DFT results

ωB97X-V predicts that the gas-phase addition pathway from MoOCl3 + BH3 to MoH(BH2O)Cl3 has a Hirshfeld charge on the Mo in the product of 0.67 e and a Hirshfeld charge on the B in the product of 0.23 e.

ωB97X-D3(BJ) gives the gas-phase reaction MoO2Br2 + SiF(OSiH3)3 → MoO(OSi(OSiH3)3)Br2F (second reactant: a molecular model of a fluoride; surface modeled: silica) (remark: the new group bends back onto the metal, which a surface may not allow) a Hirshfeld charge on the Mo in the product of 0.90 e and a Hirshfeld charge on the Si at the reaction site in the product of 0.60 e.

ωB97X-D3(BJ) predicts that the insertion reaction MoCl4 + SiF2 → Mo(SiClF2)Cl3 in the gas phase has a Hirshfeld charge on the Mo in the product of 0.50 e and a Hirshfeld charge on the Si in the product of 0.32 e.

ωB97X-D3(BJ) gives the gas-phase addition MoOCl4 + BCl3 → Mo(BCl2O)Cl5 a Hirshfeld charge on the Mo in the product of 0.80 e and a Hirshfeld charge on the B in the product of 0.21 e.

ωB97X-D3(BJ) predicts that the gas-phase oxidative addition Mo(CH2CHCH2)Cp(CO) + CH3OH → MoH(CH2CHCH2)(CH3O)Cp(CO) has a Hirshfeld charge on the Mo in the product of 0.47 e.

ωB97X-D3(BJ) gives the gas-phase reaction MoO2Br2 + Si(OH)(OSiH3)3 → MoO(OSi(OSiH3)3)(OH)Br2 (second reactant: a molecular model of a lone silanol; surface modeled: silica) a Hirshfeld charge on the Mo in the product of 0.89 e.

ωB97X-D3(BJ) predicts that the insertion reaction MoO2I2 + SiF2 → MoO2(SiF2I)I in the gas phase (remark: a species has a lower, rearranged form) has a Hirshfeld charge on the Mo in the product of 0.71 e and a Hirshfeld charge on the Si in the product of 0.31 e.

ωB97X-D3(BJ) predicts that the gas-phase reaction Mo(cyclo[CH2CHCHCHCHCHCH])(CO)2 + SiH(OSiH3)3 → MoH(cyclo[CH2CHCHCHCHCHCH])(Si(OSiH3)3)(CO)2 (second reactant: a molecular model of a hydride; surface modeled: silica) (remark: the bond is only partly broken in the product) has a Hirshfeld charge on the Mo in the product of 0.26 e.

ωB97X-D3(BJ) gives the gas-phase reaction MoO2Br2 + SiH3OSiOSiH3 → MoO2(SiBr(OSiH3)2)Br (second reactant: a molecular model of a twofold Si, which is a silylene; surface modeled: silica) (remark: a species has a lower, rearranged form) a Hirshfeld charge on the Mo in the product of 0.73 e and a Hirshfeld charge on the Si at the reaction site in the product of 0.36 e.

ωB97X-D3(BJ) gives the gas-phase oxidative addition MoHCp(CO)2 + NH3 → MoH2(NH2)Cp(CO)2 (remark: a species has a lower, rearranged form) a Hirshfeld charge on the Mo in the product of 0.40 e.

ωB97X-D3(BJ) gives the gas-phase reaction MoO2Br2 + Si(OH)2(OSiH3)2 → MoO(OSi(OH)(OSiH3)2)(OH)Br2 (second reactant: a molecular model of a geminal silanol; surface modeled: silica) a Hirshfeld charge on the Mo in the product of 0.89 e.

ωB97X-D3(BJ) predicts that the gas-phase oxidative addition MoCp2 + CH4 → MoH(CH3)Cp2 has a Hirshfeld charge on the Mo in the product of 0.42 e.